compound & symmetry & system & theory & remark & result \\
\hline
monoclinic HfO$_2$ & - & Ta at the Hf position (TaHf), total spin moment of 1 μB in the 0 charge state and 2 μB in the -1 charge state & HISS + one-dimensional multiphonon theory with HSE06 coupling & such values missed their lab check badly, and real capture can be far faster & direct non-radiative multiphonon capture cross-section for electrons at 300 K, defect initially in charge state 0 3.8e-15 cm² \\
4H-SiC & P63mc & Hg on Si's site, on the hexagonal site of Si, net spin 1 μB at charge -1 and 0 μB at charge -2 & r²SCAN + one-dimensional multiphonon theory with HSE06 coupling & other routes probably dominate; such values missed their lab check badly, and real capture can be far faster & direct non-radiative multiphonon capture cross-section for electrons at 300 K, defect initially in charge state -1 1.3e-23 cm² \\
zinc-blende SiGe & F-43m & interstitial Si, an ordered alloy, net spin 1 μB at charge +1 and 0 μB at charge 0 & r²SCAN + one-dimensional multiphonon theory with HSE06 coupling & one charge is never the lowest (negative U); one vibration describes it poorly; the carrier changes its orbital on the way; one charge would lose its carrier to a band; such values missed their lab check badly, and real capture can be far faster & direct multiphonon hole capture cross-section at 300 K, charge state 0 1.4e-16 cm² \\
Si & - & Pt substitutional (PtSi), total spin moment of 0 μB in the +2 charge state and 1 μB in the +1 charge state & r²SCAN + one-dimensional multiphonon theory with HSE06 coupling & one charge would lose its carrier to a band; from an extrapolated curve; such values missed their lab check badly, and real capture can be far faster & direct multiphonon hole capture cross-section at 300 K, charge state +1 2.3e-17 cm² \\
monoclinic Ga$_2$O$_3$ & - & oxygen divacancy (VO–VO), 3-fold Ga-coordinated O site (mean distance 1.91 Å) and 4-fold Ga-coordinated O site (mean distance 2.01 Å), total magnetic moment 1 μB for q = +3 and 0 μB for q = +2, metastable configuration for q = +2 & r²SCAN + one-dimensional multiphonon theory with HSE06 coupling & one charge is never the lowest (negative U); the pair isn't bound at some charges; other routes probably dominate; such values missed their lab check badly, and real capture can be far faster & direct non-radiative multiphonon capture cross-section for electrons at 300 K, defect initially in charge state +3 2.9e-15 cm² \\
corundum (Al$_2$O$_3$) & - & Fe at the Al position (FeAl), total spin moment of 4 μB in the +1 charge state and 5 μB in the 0 charge state, with a metastable structure in the +1 charge state & HISS + one-dimensional multiphonon theory with HSE06 coupling & other routes probably dominate; such values missed their lab check badly, and real capture can be far faster & direct multiphonon hole capture cross-section at 300 K, charge state 0 1.2e-18 cm² \\
α-quartz SiO$_2$ & - & interstitial H adjacent to Mg at the Si position (H$_{i}$–Mg$_{Si}$), total spin moment of 0 μB in the +1 charge state and 1 μB in the 0 charge state, with a metastable structure in the +1 charge state & r²SCAN + one-dimensional multiphonon theory with HSE06 coupling & it has rearranged away from the named sites; one vibration describes it poorly; from an extrapolated curve; other routes probably dominate; such values missed their lab check badly, and real capture can be far faster & direct non-radiative multiphonon capture cross-section for electrons at 300 K, defect initially in charge state +1 3.7e-16 cm² \\
beta-Si$_3$N$_4$ & #176 & interstitial Ir (Ir$_{i}$), total spin moment of 2 μB in the +1 charge state and 1 μB in the 0 charge state & HSE06 + one-dimensional multiphonon theory & from an extrapolated curve; depends on where the coupling is taken; such values missed their lab check badly, and real capture can be far faster & direct multiphonon hole capture cross-section at 300 K, charge state 0 2.1e-19 cm²; direct multiphonon hole capture cross-section at 150 K, charge state 0 3.8e-20 cm²; direct multiphonon hole capture cross-section at 450 K, charge state 0 9.5e-19 cm²; direct multiphonon hole capture coefficient at 300 K for the defect in charge state 0 2.4e-12 cm³/s; apparent activation energy E$_σ$ for hole capture at charge 0, from the cross-section near 300 K 0.08 eV \\
wurtzite GaN & P63mc & interstitial Ir, net spin 1 μB at charge +2 and 0 μB at charge +1 & HSE06 + one-dimensional multiphonon theory & one charge is never the lowest (negative U); other routes probably dominate; such values missed their lab check badly, and real capture can be far faster & direct non-radiative multiphonon capture cross-section for electrons at 300 K, defect initially in charge state +2 1.7e-23 cm²; direct non-radiative multiphonon capture cross-section for electrons at 150 K, defect initially in charge state +2 2.1e-24 cm²; direct non-radiative multiphonon capture cross-section for electrons at 450 K, defect initially in charge state +2 2.1e-22 cm²; direct multiphonon rate coefficient for electron capture at T = 300 K into the defect with initial charge q = +2 4.4e-16 cm³/s; thermal activation energy of σ$_n$ near 300 K, electron capture at q = +2 0.13 eV \\
sinoite (Si$_2$N$_2$O) & - & interstitial H (H$_{i}$), total spin moment of 1 μB in the 0 charge state and 0 μB in the -1 charge state & HSE06 + one-dimensional multiphonon theory & one charge is never the lowest (negative U); one vibration describes it poorly; depends on where the coupling is taken; such values missed their lab check badly, and real capture can be far faster & direct non-radiative multiphonon capture cross-section for electrons at 300 K, defect initially in charge state 0 4.5e-16 cm²; direct non-radiative multiphonon capture cross-section for electrons at 150 K, defect initially in charge state 0 5.4e-16 cm²; direct non-radiative multiphonon capture cross-section for electrons at 450 K, defect initially in charge state 0 5e-16 cm²; direct multiphonon rate coefficient for electron capture at T = 300 K into the defect with initial charge q = 0 7.7e-09 cm³/s; thermal activation energy of σ$_n$ near 300 K, electron capture at q = 0 0.00 eV \\
monoclinic InGaZnO$_4$ & #10 & interstitial H adjacent to a Zn-on-Ga antisite defect (H$_{i}$–Zn$_{Ga}$), cation-ordered structure, total magnetic moment 1 μB for q = +1 and 0 μB for q = 0 & HSE06 + one-dimensional multiphonon theory & from an extrapolated curve; near or past the s-wave limit, so it only shows fast capture; such values missed their lab check badly, and real capture can be far faster & direct multiphonon hole capture cross-section at 300 K, charge state 0 6.6e-16 cm²; direct multiphonon hole capture cross-section at 150 K, charge state 0 1e-16 cm²; direct multiphonon hole capture cross-section at 450 K, charge state 0 1.5e-15 cm²; direct multiphonon hole capture coefficient at 300 K for the defect in charge state 0 5.4e-09 cm³/s; apparent activation energy E$_σ$ for hole capture at charge 0, from the cross-section near 300 K 0.06 eV \\
Ge & - & interstitial H (H$_{i}$), total spin moment of 1 μB in the 0 charge state and 0 μB in the -1 charge state, with a metastable structure in the 0 charge state & DD-r²SCAN + one-dimensional multiphonon theory with HSE06 coupling & one charge is never the lowest (negative U); from an extrapolated curve; other routes probably dominate; such values missed their lab check badly, and real capture can be far faster & direct non-radiative multiphonon capture cross-section for electrons at 300 K, defect initially in charge state 0 8.4e-22 cm² \\
AlN & - & Al monovacancy adjacent to Be at the Al position (VAl–BeAl), total spin moment of 2 μB in the +2 charge state and 1 μB in the +1 charge state & HSE06 + one-dimensional multiphonon theory & the same atoms are lower as another defect; from an extrapolated curve; such values missed their lab check badly, and real capture can be far faster & direct multiphonon hole capture cross-section at 300 K, charge state +1 4.5e-18 cm²; direct multiphonon hole capture cross-section at 150 K, charge state +1 6e-19 cm²; direct multiphonon hole capture cross-section at 450 K, charge state +1 1.1e-17 cm²; direct multiphonon hole capture coefficient at 300 K for the defect in charge state +1 4.2e-11 cm³/s; apparent activation energy E$_σ$ for hole capture at charge +1, from the cross-section near 300 K 0.06 eV \\
zinc-blende GaP & F-43m & O on P's site, net spin 0 μB at charge +1 and 1 μB at charge 0 & r²SCAN + one-dimensional multiphonon theory with HSE06 coupling & this level is far from its measurements; from an extrapolated curve; other routes probably dominate; such values missed their lab check badly, and real capture can be far faster & direct multiphonon hole capture cross-section at 300 K, charge state 0 1.7e-19 cm² \\
monoclinic HfZrO$_4$ & #7 & Zr monovacancy (VZr), total spin moment of 1 μB in the -1 charge state and 0 μB in the -2 charge state & r²SCAN + one-dimensional multiphonon theory with HSE06 coupling & the host also self-traps holes; from an extrapolated curve; near or past the s-wave limit, so it only shows fast capture; such values missed their lab check badly, and real capture can be far faster & direct multiphonon hole capture cross-section at 300 K, charge state -2 3.6e-13 cm² \\
baddeleyite (ZrO$_2$) & - & Te at the O position (TeO), at the O site with 3 Zr neighbors (average distance 2.09 Å), spin moment 0 μB in the +8 charge state and 1 μB in the +7 charge state & r²SCAN + one-dimensional multiphonon theory with HSE06 coupling & it has rearranged away from the named sites; one charge is never the lowest (negative U); an unsure charge correction; one vibration describes it poorly; other routes probably dominate; such values missed their lab check badly, and real capture can be far faster & direct non-radiative multiphonon capture cross-section for electrons at 300 K, defect initially in charge state +8 3.5e-18 cm² \\